| Crystal | Theory | Ru-H bond length to the leaving ligand in the reactant [Å] | sum of Wiberg-Mayer bond orders to the leaving ligand | k_rel (relaxed force constant) of the bond undergoing dissociation [N/m] | Atoms-in-molecules (AIM) charge on the leaving ligand in the reactant [e] | Electronic dissociation energy with fragments kept at their geometries in the reactant [kJ/mol] |
|---|---|---|---|---|---|---|
| gas-phase reaction RuCpH(CO)2 → RuCp(CO)2 + H | PBE0-D3(BJ) | 1.588 | 0.69 | 251 | -0.13 | 322 |